DFT results

Formula  System  Theory  Remark  Result
a-HfO2 functionalized with OH at 6.7 groups/nm²  F atom (bonded to Hf of the surface) of reacted ClF3 (split into ClF (with no bond to the surface) and 2 × F (on Hf)), areal coverage of 0.84 per square nanometer  r2SCAN ΔSCF on r2SCAN+rVV10 geometries  not checked against measurements; one small patch, and a learned potential made the glass; other products may be lower  core-level F 1s binding-energy shift (relative to F bonded to Cl in gaseous ClF3, a mean over 3 such atoms) -4.94 eV; initial-state part of the F 1s shift (relative to F bonded to Cl in gaseous ClF3, a mean over 3 such atoms) -3.44 eV; final-state (screening) part of the F 1s shift (relative to F bonded to Cl in gaseous ClF3, a mean over 3 such atoms) -1.50 eV
adsorbate-free Al (111) facet  F atom (in F4Mo; bonded to Mo, and to Al of the surface; one of 3 alike) of reacted MoF6 (split into F4Mo (on Al) and 2 × F (on Al)), areal coverage of 0.91 per square nanometer  RPBE ΔSCF on r2SCAN+rVV10 geometries  not checked against measurements; other products may be lower  core-level F 1s binding-energy shift (relative to F bonded to Mo in gaseous MoF6, after adding the adsorbate-free surface's work function) -3.89 eV